Computed values

TlInPd₂F₆ (No. 225) was studied in SevenNet-0 (machine-learned potential), where its bulk modulus equals 63 GPa.